crystal  symmetry  theory  remark  highest Γ-point phonon frequency [cm-1]
Nb2VW  P4/mmm  HSE06 hybrid DFT  without LO-TO splitting  261